Calculations on the reaction N-H* + Hf(OiPr)4 → N-Hf(OiPr)3* + iPrOH (Hf(OiPr)4 = tetraisopropoxohafnium) on β-Si3N4(0001) with 6.0 OH and 6.0 NH per nm² (1.50 nm² cell) with HSE06-D3(BJ)//r²SCAN+rVV10 (remark: not checked against measurements; the slab has a lower form) yield a ΔE_r for forming the adsorbed products from the non-interacting reactants of -0.97 eV, a reaction energy to the fully separated products, referenced to the separated reactants of -0.55 eV, a reaction energy between isolated reactants and isolated products, surface annealed of -0.70 eV and a desorption energy of the gaseous by-product of 0.43 eV.
With optB88-vdW//rev-vdW-DF2, we obtain for Si₂H₆(ad) + Cl(ad) → SiH₃SiH₂(ad) + HCl(ad) on RhSi(011) (MnP prototype, Si termination, b < a < c) (remark: not checked against measurements; an adsorbate has partly split) a reaction energy at infinite separation of the adsorbed species of 0.30 eV.
Calculations on the reaction [C2H5S]* + HfCl4 → Cl* + [C2H5S]HfCl3 at a full inhibitor layer of diethyl sulfide (bound by Et2S → C2H5S* + C2H5*; 2.5 per nm²) on clean ruthenium (0001) surface (1.57 nm² cell) with r²SCAN+rVV10 (remark: not checked against measurements; the separated products may be too high) yield a reaction energy to the fully separated products, referenced to the separated reactants of 1.19 eV.
With r²SCAN+rVV10, we obtain for the reaction Et* → CH2=CH2* + H* (ligand's decomposition on a metal; following C2H6 → Et* + H) on bare Cu(111) (0.88 nm² cell) (remark: not checked against measurements) a reaction energy (negative = exothermic) of 0.34 eV and a reaction energy to the product at the most stable site found of 0.06 eV.
With RPBE//rev-vdW-DF2, we obtain for the elementary step *Al(CH₃)₃ + *RhCl(CO)₂ → *Al(CH₃)₃Cl + *Rh(CO)₂ on the Rh(111) surface (remark: this method puts whole depositions too far uphill; a pose with a barely broken bond is lower) a reaction energy at infinite separation of the adsorbed species of 0.71 eV.
With rev-vdW-DF2, we obtain for the decomposition SiCl₃F* → SiCl₃* + F* over Ni-terminated δ-Ni₂Si(100), indexed with b < a < c (remark: not checked against measurements) a reaction energy at infinite separation of the adsorbed species of -0.26 eV.
With rev-vdW-DF2//r²SCAN+rVV10, we obtain for the etch step XeF2(g) → 2 F (each on 1 Si) + Xe (on 1 Ni) (XeF2 breaking its Xe-F bond) on pristine NiSi(010) (Pnma, b < a, c) (1.13 nm² cell) (remark: not checked against measurements; the surface is metastable, as it has a lower form) a product energy with respect to the separated reactants of -7.47 eV.
Calculations on the reaction Hf(NMe2)3* → Hf(NMe2)2* + NMe2* (further dissociation; following Hf(NMe2)4 → Hf(NMe2)3* + NMe2*; the grafted Hf is bonded to three O of the surface) on bare m-ZrO₂(1̄11) (1.33 nm² cell) with ωB97M-V//r²SCAN+rVV10 (remark: not checked against measurements) yield a reaction energy (negative = exothermic) of 1.36 eV.
With optB88-vdW//rev-vdW-DF2, we obtain for *SiCl₂ → *SiCl + *Cl over Mo(111) (remark: not checked against measurements) a reaction energy at infinite separation of the adsorbed species of -1.12 eV.
With rev-vdW-DF2//r²SCAN+rVV10, we obtain for the etch step (*O)3Si(CH3) + HF(g) → (*O)2SiF(CH3) + *OH (HF breaking the Si-O back bond) on amorphous SiO₂ functionalized with Si-CH₃ at 4.1 groups per nm² (at the Si that starts bonded to O at 1.61, O at 1.64, O at 1.66 and C at 1.84 Å, whose 1.66 Å bond breaks, 1.45 nm² cell) (remark: not checked against measurements; may include the release of crowding strain; one patch of a glass that a learned potential made; one site of one small amorphous model) an energy of reaction (infinitely separated reactants to product) of -1.62 eV.
With r²SCAN+rVV10//rev-vdW-DF2, we obtain for the reaction Ti(NH2)CpCl2* → Ti(HCl)Cp(NH)Cl* on N/Ti-terminated TiN(100) (remark: this method puts whole depositions too far uphill) a reaction energy at infinite separation of the adsorbed species of 4.71 eV.
With optB88-vdW//rev-vdW-DF2, we obtain for *BHF₂ → *BHF + *F over W(110) (remark: not checked against measurements) a reaction energy at infinite separation of the adsorbed species of -0.27 eV.
Calculations on the reaction Mo((CH3)3CN)(NH3)* → Mo((CH3)3CN)(NH2)* + H* on Mo/N-terminated β-Mo2N(001) with rev-vdW-DF2 (remark: this method puts whole depositions too far uphill; the program warned about an electronic state) yield a reaction energy at infinite separation of the adsorbed species of -1.47 eV.
With r²SCAN+rVV10//rev-vdW-DF2, we obtain for the dissociation of SiClN(C(CH₃)(NCH(CH₃)₂))(CH(CH₃)₂)* into iPr-amd* and SiCl* on Si-terminated CoSi₂(111) (iPr-amd: N,N'-diisopropylacetamidinate) (remark: not checked against measurements) a reaction energy at infinite separation of the adsorbed species of -0.26 eV.
With optB88-vdW//rev-vdW-DF2, we obtain for the elementary step IrCl₃* + B* → IrCl₂* + BCl* on Ir(111) (remark: this method puts whole depositions too far uphill; a bond is so stretched that an adsorbate may be little more than its pieces) a reaction energy at infinite separation of the adsorbed species of -0.96 eV.
With HSE06-D3(BJ)//r²SCAN+rVV10, we obtain for the reaction Ge-H* + Ge2H6 → Ge-GeH3* + GeH4 on Si₀.₅Ge₀.₅(100)(2×1) at 1 ML H coverage (one H on each dimer atom) (1.22 nm² cell) (remark: not checked against measurements; one random arrangement of the alloy) a ΔE_r for forming the adsorbed products from the non-interacting reactants of -0.64 eV, a reaction energy to the fully separated products, referenced to the separated reactants of -0.38 eV and a desorption energy of the gaseous by-product of 0.26 eV.